r²SCAN+rVV10 run on (0001)-oriented β-Si₃N₄ with 6.0 NH₂ and 6.0 NH surface species per nm², gain peak (mostly the antisymmetric C-H stretch of CH3 bonded to O; the lower in wavenumber of 2 such) in the infrared difference spectrum (after less before, reacting groups only, field normal to the surface, 20 cm-1 line width) of the step N-H* + Hf(MeCp)2Me(OMe) → N-Hf(MeCp)2(OMe)* + CH4, 1.5 nm² cell (remark: not checked against measurements; the product may have lower forms) finished: gain in integrated IR intensity per cell, taken as that of one line of matching height = 24 km/mol
r²SCAN+rVV10 run on Si(100)-(2×1):H with one H bonded to each Si of every dimer, gain peak (mostly the antisymmetric N-C stretch of CH3 bonded to N) in the infrared difference spectrum (after less before, reacting groups only, field normal to the surface, 20 cm-1 line width) of the step Si-H* + HfCp(NMe2)3 → Si-Hf(C5H5)(NMe2)2* + HNMe2, 1.2 nm² cell (remark: not checked against measurements; this method's intensities are noisy on Si and Ge, and weak ones by twofold or more; the product may have lower forms) finished: gain in integrated IR intensity per cell, taken as that of one line of matching height = 10 km/mol
r²SCAN+rVV10 run on α-cristobalite SiO2(101) with 4.9 single silanols per nm², gain peak (mostly the bend of OH bonded to Si) in the infrared difference spectrum (after less before, reacting groups only, field normal to the surface, 20 cm-1 line width) of the step O-H* + SiMe2(NMe2)2 → O-SiMe(NMe2)2* + CH4, 1.6 nm² cell (remark: not checked against measurements; the product may have lower forms) finished: gain in integrated IR intensity per cell, taken as that of one line of matching height = 55 km/mol
r²SCAN+rVV10 run on H-passivated 4H-SiC(0001) with one H per top-layer Si atom, gain peak (mostly the symmetric C-H stretch of CH3 bonded to Si) in the infrared difference spectrum (after less before, reacting groups only, field normal to the surface, 20 cm-1 line width) of the step Si-H* + SiMe3(NMe2) → Si-SiMe3* + HNMe2, 1.0 nm² cell (remark: not checked against measurements; the product may have lower forms) finished: gain in integrated IR intensity per cell, taken as that of one line of matching height = 17 km/mol
r²SCAN+rVV10 run on hydroxylated m-HfO₂(1̄11) with 2.3 terminal and 2.3 bridging OH groups per nm², gain peak (mostly the O-H stretch of hydrogen-bonded OH bonded to two Hf; the 2nd highest in wavenumber of 3 such) in the infrared difference spectrum (after less before, reacting groups only, field normal to the surface, 20 cm-1 line width) of the step (O)2HfCl2* + H2O → (O)2HfCl(OH)* + HCl (earlier: HfCl4 binds at O-H and loses Cl as HCl, then the grafted group loses Cl as HCl to another O-H), 1.3 nm² cell (remark: not checked against measurements; the product may have lower forms) finished: gain in integrated IR intensity per cell, taken as that of one line of matching height = 28 km/mol
r²SCAN+rVV10 run on Si0.5Ge0.5(100)-(2×1), with one H on each dimer atom, gain peak (mostly the Ge-H stretch of GeH bonded to Ge and two Si) in the infrared difference spectrum (after less before, reacting groups only, field normal to the surface, 20 cm-1 line width) of the step Si-H* + HfCl4 → Si-HfCl3* + HCl, 1.2 nm² cell (remark: not checked against measurements; this method's intensities are noisy on Si and Ge, and weak ones by twofold or more; one random arrangement of the alloy; the product may have lower forms) finished: gain in integrated IR intensity per cell, taken as that of one line of matching height = 12 km/mol
r²SCAN+rVV10 run on bare AlN(10-10), gain peak (mostly the antisymmetric C-H stretch of CH3 bonded to N; the higher in wavenumber of 2 such) in the infrared difference spectrum (after less before, reacting groups only, field normal to the surface, 20 cm-1 line width) of the step SiMe3(NMe2) → SiMe3* + NMe2*, 0.9 nm² cell (remark: not checked against measurements; the product may have lower forms) finished: gain in integrated IR intensity per cell, taken as that of one line of matching height = 26 km/mol
r²SCAN+rVV10 run on hydroxylated α-Al₂O₃(0001) with a bridging OH density of 15.3 nm⁻², gain peak (mostly the antisymmetric C-H stretch of CH3 bonded to Si) in the infrared difference spectrum (after less before, reacting groups only, field normal to the surface, 20 cm-1 line width) of the step O-H* + SiMe3Cl → O-SiMe3* + HCl, 1.4 nm² cell (remark: not checked against measurements; the product may have lower forms) finished: gain in integrated IR intensity per cell, taken as that of one line of matching height = 20 km/mol